Computed values

Within MACE-MPA-0 (machine-learned potential), a P atom occupying an As lattice site (3-fold site) in ReFeAs (space group P-62m) (1 in 9) is found to have an energy of substitution of -1.69 eV. Within GGA-PBE, Bi substituting for Sb in AuSb2 (space group Pa-3) (1 in 16) is found to have an energy of substitution of 0.10 eV.